Computed values

hexagonal BN(0001) on a TiO2(110) [P4_2/mnm] substrate
functional: r2SCAN+rVV10 with HSE06 band edges
valence offset (film less substrate): 1.67 eV
conduction offset (film less substrate): 3.81 eV

hexagonal NbN(10-12) on top of cubic CaS(100), lattice match 2
functional: r2SCAN+rVV10 with HSE06 band edges
remark: this method failed a lab check: a barrier's change between two metals on one substrate
electron barrier: 0.761 eV
hole barrier: 2.63 eV